According to rev-vdW-DF2, the conversion of adsorbed Mo(acac)3 into adsorbed Mo(CH<sub>3</sub>C(O)CC(CH<sub>3</sub>)O)(acac)2 plus adsorbed H on Mo(110) covered beforehand with 9.1 O per nm² (1.75 nm² cell, acac: acetylacetonate) (remark: this method missed its lab check on clean surfaces' barriers; the barrier may be too high, as the path starts above the reactants' lowest state) has a reaction barrier measured from the adsorbed reactant of 1.00 eV, an E<sub>TS</sub> relative to the gas-phase reactant of -3.54 eV and a ΔE<sub>TS</sub> relative to the clean surface (gas-phase reference for both) of 2.65 eV.
At the optB88-vdW//rev-vdW-DF2 level, the reaction SiBr2N(CH3)2* → SiBrN(CH3)2* + Br* on Si-terminated Mo5Si3(110) (remark: the same calculation in rev-vdW-DF2 missed its lab check) shows a reaction barrier measured from the adsorbed reactant of 0.31 eV.
According to rev-vdW-DF2, the bond-breaking step Ir(CH<sub>2</sub>CHCH<sub>2</sub>)<sub>3</sub>* → Ir(CH<sub>2</sub>CHCH<sub>2</sub>)<sub>2</sub>(CH<sub>2</sub>CCH<sub>2</sub>)* + hydrogen adatom on iridium (111) with a preadsorbed CH<sub>2</sub>CHCH<sub>2</sub> density of 1.9 nm⁻² (supercell area of 1.61 nm²) (remark: this method missed its lab check on clean surfaces' barriers) has a reaction barrier measured from the adsorbed reactant of 0.37 eV.
According to RPBE, In_n (n = 3) on O-precovered W(110) (½ ML O in threefold hollows, 2×1 periodicity) (lowest total energy among the structures sampled, no cluster-surface reaction) (remark: the same calculation in r2SCAN+rVV10 missed its lab check) has an energy gain per atom on clustering of isolated adatoms (positive if clustering is favourable) of -0.01 eV, a single-atom removal energy, referenced to an isolated adatom on the surface of -0.03 eV and a mean adsorption energy per atom relative to free atoms (positive = exothermic) of 2.07 eV.
At the PBEsol on HSE06 geometries level, an O vacancy (charge 0; 2.1 Å into the amorphous Al2O3 from the interface; nearest its centre are Al at 1.5 Å, Al at 1.5 Å and O at 2.6 Å) in a stack of amorphous Al<sub>2</sub>O<sub>3</sub> on an amorphous In<sub>3</sub>GaZn<sub>2</sub>O<sub>8</sub> substrate (remark: atoms' shifts narrowly missed their lab check; one small model of the interface) shows a defect-induced chemical shift of the aluminum 2p binding energy (initial state, one atom, lower-valued of 2 environments at 1.5 Å from the defect centre) of 0.43 eV, a defect-induced Al 2p core-level binding energy shift (initial-state approximation, single atom at 1.5 Å from the defect centre, higher-valued of 2 groups there) of 0.50 eV, a defect-induced chemical shift of the oxygen 1s binding energy (initial state, one atom, lower-valued of 2 environments at 2.6 Å from the defect centre) of 0.06 eV, a defect-induced O 1s core-level binding energy shift (initial-state approximation, single atom at 2.6 Å from the defect centre, higher-valued of 2 groups there) of 0.25 eV, a defect-induced initial-state O 1s binding-energy shift averaged over 2 atoms 2.7 Å from the defect center of -0.03 eV and a defect-induced O 1s BE shift in the initial-state approximation (one atom, 2.8 Å from the defect center) of -0.01 eV.
According to r²SCAN ΔSCF, an O atom (neighbours Ga at 1.87 Å (which has 4 O), In at 2.08 Å (5 O), In at 2.11 Å (5 O)) in amorphous oxide of In and Ga in the atomic ratio 1:2 (quenched structure 8, no defects) (remark: not checked against measurements; a learned potential made the glass) has a ΔBE(O 1s) relative to the O mean in the defect-free film of -0.16 eV.
According to r²SCAN ΔSCF on HSE06 geometries, a Hf atom (bonded to 5 O at 1.99 to 2.24 Å; 2.1 Å from the defect's centre; 3.0 Å into the amorphous HfO2 from the interface) at an O vacancy (charge 0; 3.2 Å into the amorphous HfO2 from the interface) in a stack of HfO<sub>2</sub>/Si(001) (remark: atoms' shifts narrowly missed their lab check; one small model of the interface; the frozen core made Hf's shifts 21% too large in test molecules) has a Hf 4f binding energy shift with respect to the same atom without the defect of -0.66 eV.
At the PBEsol level, the band of the O-H stretch of weakly hydrogen-bonded OH bonded to two Al (2 modes per cell) at the reacting site after the step O-H* + HfCl4 → O-HfCl3* + HCl on OH-terminated α-Al<sub>2</sub>O<sub>3</sub>(0001) with 15.3 bridging OH nm⁻² (1.4 nm² surface cell) (remark: such values missed their lab check in r2SCAN+rVV10; the product may have lower forms) shows a harmonic band position averaged over modes with intensities as weights of 3553 cm-1.
At the ωB97M-V/SMD//B3LYP-D4 level, the oxidation of the Si–Ge bond in SiH(OH)<sub>2</sub>-GeH<sub>3</sub> (a cluster model of SiGe) by aqueous H<sub>2</sub>O<sub>2</sub> in the presence of F⁻ (multi-step oxidation pathway, 3 extra explicit waters, 1 mol L⁻¹ pre-associated etchant) (remark: this method missed its lab check) shows an electronic energy of the post-reaction complex with respect to the separated reactants of -530.6 kJ mol⁻¹.
At the r²SCAN level, an O atom (bonded to 3 Ga; 3.66 Å from the defect) at interstitial H (charge -1; as a hydroxyl; nearest metals Ga at 2.3 Å, Zn at 2.5 Å, Ga at 2.7 Å, Zn at 2.8 Å and Ga at 2.9 Å) in amorphous oxide of Ga and Zn in the atomic ratio 2:1 (remark: such values missed their lab check; a learned potential made the glass; metals trap two of the electrons) shows an oxygen-17 quadrupolar coupling C_Q of 3.85 MHz and a η<sub>Q</sub> of 0.22.
According to r²SCAN with semicore states, an O atom (bonded to 1 In, 2 Ga and 1 Zn at 1.96 to 2.16 Å) in amorphous In-Ga-Zn oxide (In:Ga:Zn = 2:1:1) (defect-free, quenched sample 8) (remark: such values missed their lab check; a learned potential made the glass; the sign means little, as η is near 1) has an oxygen-17 quadrupolar coupling C_Q of -1.42 MHz.
According to harmonic transition-state theory on r²SCAN+rVV10//rev-vdW-DF2, H loss from adsorbed AlH(CH<sub>3</sub>)<sub>2</sub> to give Al(CH<sub>3</sub>)<sub>2</sub>* and H* on the Al/Sc termination of Al<sub>3</sub>Sc(111) after preadsorption of 8.6 Cl atoms nm⁻² (supercell area of 1.16 nm²) (remark: the same calculation in rev-vdW-DF2 missed its lab check on clean surfaces' barriers; the layer rearranges into a higher form than its reference, and a lower one may exist; the saddle has no imaginary mode on a rigid slab) has a log10 of the reverse rate constant in s⁻¹ at 300 °C, per site at unit coverages of 9.4.
According to LAK on r²SCAN geometries, an O atom (bonded to 1 In, 1 Ga and 1 Zn at 1.86 to 2.03 Å) in amorphous In-Ga-Zn oxide (In:Ga:Zn = 1:1:4) (defect-free, quenched sample 5) (remark: such values missed their lab check; a learned potential made the glass) has an oxygen-17 quadrupolar coupling C_Q of 4.18 MHz.
According to PBEsol ΔSCF on HSE06 geometries, a Si atom (bonded to 2 O at 1.62 to 1.84 Å and 2 C at 1.85 to 1.87 Å; 1.9 Å from the defect's centre; 0.7 Å into the 4H-SiC from the interface) at a C vacancy (charge +2; 0.8 Å into the 4H-SiC from the interface) in a stack of SiO<sub>2</sub> film on (11-20)-oriented 4H-SiC (remark: atoms' shifts narrowly missed their lab check; one small model of the interface; atoms move off their sites; the frozen core made Si's shifts 12% too large in test molecules) has a ΔE<sub>B</sub>(Si 2p) relative to the mean E<sub>B</sub> inside the 4H-SiC without the defect of 2.59 eV, an initial-state Si 2p CLS vs. the mean line of the defect-free 4H-SiC interior of 2.17 eV and a final-state shift ΔE<sub>final</sub>(Si 2p) vs. the mean line inside defect-free 4H-SiC of 0.42 eV.
According to rev-vdW-DF2//r²SCAN+rVV10, the removal of one surface atom as Pd(g) on initially bare Pd(111), after adsorbing 3.8 F per nm² (0.79 nm² cell) (remark: not checked against measurements; an upper bound; its electronic state is in doubt; r2SCAN+rVV10's magnetism here may be an artefact) has an E<sub>rem</sub>, lowest value among the sites found, any ligands sourced from the surface of 4.52 eV.
According to PBEsol on r²SCAN geometries, Sn incorporated on the C sublattice in HfC (hafnium carbide) [Fm-3m, cubic] (chemical potentials bounded by the elemental phases or spontaneous vacancy formation, competing compounds not considered) (remark: not checked against measurements) has a Sn impurity formation energy in the Hf-rich limit, referenced to bulk Sn of 5.30 eV and a Sn impurity formation energy in the C-rich limit, referenced to bulk Sn of 6.52 eV.
According to rev-vdW-DF2, solid Os(C9H12)(acac)2 (C9H12 has SMILES C1=CC2CC=CC(C1)C2) (hypothetical P-1 molecular crystal with 2 formula units in the primitive cell, packing taken from the Ru analog) (remark: this method missed its lab check on differences between like compounds; probably too high, as the crystal has no thermal expansion or disorder) has an entropy change from crystal to vapour at 298 K and a pressure of 1 bar of 248 J/(mol K).
At the HSE06-D3(BJ)//r²SCAN+rVV10 level, the etch step (*Si)2GeCl2 + HCl(g) → (*Si)GeCl3 + *SiH (HCl breaking the Ge-Si back bond; once the site has reacted with 1 HCl) on dimerized Si<sub>0.5</sub>Ge<sub>0.5</sub>(100)-(2×1) with all dimer atoms singly capped by chlorine (1.22 nm² slab cell, reaction at the Ge with starting bonds of 2.17 and 2.19 Å to Cl and 2.41 and 2.43 Å to Si, of which the 2.43 Å one is cleaved) (remark: not checked against measurements; includes the strain of a crowded layer; one random arrangement of the alloy) shows a pre-reaction adsorption energy (negative = favorable) of -0.21 eV and a product energy relative to the separated reactants of -0.28 eV.
According to PBEsol on rescaled r²SCAN geometries, an isolated [001] nanowire with a diameter of 1.06 nm, made of intermetallic Al<sub>3</sub>Ti [I4/mmm, tetragonal] (D022, Al<sub>36</sub>Ti<sub>12</sub> per repeat unit, i.e. 48 atoms) (remark: this method missed its lab check on elements' work functions; partly reconstructed from the ideal cut) has a work function of 4.08 eV.
At the optB86b-vdW on r²SCAN geometries level, Au migration by the vacancy mechanism in Mo3Al [Pm-3n] (on Mo's site, paired with a vacancy of Mo, rich limits set by the pure elements or spontaneous vacancies, ignoring other compounds) (remark: the same calculation in r2SCAN missed its lab check; an upper bound; diffusion in real samples may be far faster) shows an activation energy of diffusion with equilibrium vacancies, Mo-rich of 5.33 eV and an activation energy of diffusion with equilibrium vacancies, Al-rich of 5.03 eV.
At the r²SCAN+rVV10 level, the band of the antisymmetric C-H stretch of CH3 bonded to In (4 modes per cell) at the reacting site after the step Hf-O-H* + InMe3 → Hf-O-InMe2* + CH4 (earlier: HfCl4 binds at O-H and loses Cl as HCl, then H2O replaces the grafted group's Cl with OH, releasing HCl (three times)) on alpha-cristobalite SiO<sub>2</sub> (101) surface carrying 4.9 × 10¹⁴ single silanols/cm² (1.6 nm² surface cell) (remark: such values missed their lab check in r2SCAN+rVV10; the product may have lower forms) shows a harmonic band position averaged over modes with intensities as weights of 3128 cm-1, a Morse-corrected vibrational frequency of 3000 cm-1 and a harmonic frequency with H replaced by D of 2316 cm-1.
At the rev-vdW-DF2 level, the reaction cyclo[CH(SiCl3)CHCHCHCH]* → (Cp)* + SiCl3* on Si-terminated ZrSi2(021) (axes c < a < b) (remark: this method missed its lab check) shows a reaction barrier measured from the adsorbed reactant of 1.61 eV and an E<sub>TS</sub> relative to the gas-phase reactant of 0.12 eV.
At the HSE06 level, H interstitial in an amorphous In-W mixed oxide (In:W = 14:1 by moles of metal) (remark: a learned potential made the glass; not checked against measurements; in r2SCAN it would probably ionise first at most sites) shows a standard deviation among sites of the lowest barrier to a single H jump between cations, q = -1 of 0.37 eV.
According to r²SCAN on HSE06 geometries, the complex formed by H in an interstitial position and H in an interstitial position in B1 N1 [F-43m, cubic] (charge +1, spin 1/2, about C3v symmetry, nucleus: N with 4 B at 1.56 to 1.61 Å and 1 H at 1.68 Å, 1.68 Å from the atom with the most spin, mean of 3 alike) (remark: this charge is never the stable one; in a test radical the isotropic part was over 25% off the all-electron value) has an isotropic ¹⁴N hfcc of 16.2 MHz and a ¹⁴N anisotropic hyperfine constant b (A∥ = a + 2b) of 4.12 MHz.